Simulation summary

In₄GaP₃As₂(112̄0) slab (R3m), 4.2 Å film; PBE+D3 (remark: doubtful: it includes the strain energy of another functional's geometry); surface energy 0.56 J/m²
FePtNi₂(110) slab (Pmmm), 6.2 Å film; EAM (force field); surface energy 2.19 J/m²
ordered Hf₀.₅Zr₀.₅O₂(001) slab (P2₁/c), 10.7 Å film; PET-OMat-S (machine-learned potential); surface energy 1.29 J/m²
GaAl₂Sb₃(100) slab (Imm2), 4.4 Å film; PET-OMAD-S (machine-learned potential); surface energy 0.52 J/m²
AgPb (Pm-3m), (110) surface, 10.3 Å film; r2SCAN meta-GGA (remark: doubtful: it includes the strain energy of another functional's geometry); surface energy 0.51 J/m²
GaAlBi2 (P3m1), (11-20) surface, 8.9 Å film; r2SCAN meta-GGA; surface energy 0.38 J/m²
Pb₆S₅Se(110) slab (P2/m), 11.1 Å film; BLYP (remark: doubtful: it includes the strain energy of another functional's geometry); surface energy 0.35 J/m²
alpha-aluminium hydride(112̄0) slab, 4.5 Å film; PBE+D3 (remark: doubtful: it includes the strain energy of another functional's geometry); surface energy 0.70 J/m²
RhRu2 (P-3m1), (10-10) surface, 11.7 Å film; PET-MAD-S 1.6 (machine-learned potential); surface energy 2.94 J/m²
NiCuSe₂S₂(110) slab (P2/m), 8.7 Å film; GGA-PBE (remark: doubtful: it includes the strain energy of another functional's geometry); surface energy 0.15 J/m²
neighborite (sodium magnesium trifluoride), (100) surface, 8.2 Å film; GGA-PBEsol; surface energy 0.69 J/m²
YInN₂(110) slab (P4/mmm), 7.2 Å film; PET-OMat-S (machine-learned potential); surface energy 0.79 J/m²
IrNiSi₂(010) slab (Pmc2₁), 17.9 Å film; PET-OMat-S (machine-learned potential); surface energy 2.56 J/m²
CoPt₃Ni₂(110) slab (P4/mmm), 5.7 Å film; GGA-PBEsol; surface energy 2.51 J/m²
PbSnSTe (R3m), (11-20) surface, 6.5 Å film; PET-OMAD-S (machine-learned potential); surface energy 0.47 J/m²
Si₅C(100) slab (Imm2), 3.5 Å film; GGA-PBEsol; surface energy 1.12 J/m²
CdO (cadmium monoxide) (P4₂/mnm), (001) surface, 7.2 Å film; GGA-PBEsol; surface energy 0.96 J/m² [lab value: CdO (Fm-3m): mean surface energy = 0.5 J/m² (rough surface enthalpy from heat of dissolution of powder, heat of solution calorimetry)]
C14 TaMn₂(101̄0) slab, 4.1 Å film; GGA-PBEsol (remark: doubtful); surface energy 3.68 J/m²
WGeSi (I4mm), (110) surface, 7.0 Å film; r2SCAN meta-GGA (remark: doubtful: it includes the strain energy of another functional's geometry); surface energy 2.08 J/m²
InGaAlSb₃(100) slab (Imm2), 8.9 Å film; PET-MAD-S 1.6+D3(BJ) (machine-learned potential); surface energy 0.66 J/m²
MoFeCuMg(110) slab (P4mm), 3.7 Å film; RPBE (remark: doubtful: it includes the strain energy of another functional's geometry); surface energy 1.42 J/m²
ordered CdS₀.₅Se₀.₅(112̄0) slab (P3m1), 6.4 Å film; GGA-PBE; surface energy 0.29 J/m²
ZrO2 (Pnma), (001) surface, 4.8 Å film; r2SCAN meta-GGA; surface energy 0.87 J/m² [lab value: ZrO2 (monoclinic, P21/c): mean surface energy = 3.4 J/m² (surface enthalpy, anhydrous surface, averaged over facets, calorimetry on nanoparticles)]
ordered MgCl₁.₅Br₀.₅(112̄0) slab (P6̄m2), 6.5 Å film; GGA-PBEsol; surface energy 0.08 J/m²
TiMoSi₂(100) slab (Pmn2₁), 3.9 Å film; PET-MAD-S 1.6 (machine-learned potential); surface energy 1.98 J/m²
Ca₂In(010) slab (Pnma), 8.0 Å film; GGA-PBEsol; surface energy 0.73 J/m²
CaHF (F-43m), (110) surface, 9.5 Å film; GGA-PBE (remark: doubtful: it includes the strain energy of another functional's geometry); surface energy 0.54 J/m²
Co (Fm-3m), (111) surface, 14.2 Å film; DFT-LDA (remark: doubtful: it includes the strain energy of another functional's geometry); surface energy 2.66 J/m² [lab value: Co (Fm-3m): mean surface energy = 2.282 J/m² (high temperature, near melting point)]
chalcopyrite GaP₀.₅As₀.₅(110) slab (I4̄2d), 17.7 Å film; PBE+D3 (remark: doubtful: it includes the strain energy of another functional's geometry); surface energy 0.88 J/m²
LaNbO₄ (lanthanum orthoniobate) (I4₁/a), (001) surface, 11.5 Å film; GGA-PBE (remark: doubtful: it includes the strain energy of another functional's geometry); surface energy 0.59 J/m²
ordered Ta₀.₅Nb₀.₅C(010) slab (C2/m), 6.3 Å film; GGA-PBEsol; surface energy 3.54 J/m²
Zn₃S₂Se(100) slab (Imm2), 7.7 Å film; PBE+D4 (remark: doubtful: it includes the strain energy of another functional's geometry); surface energy 0.60 J/m²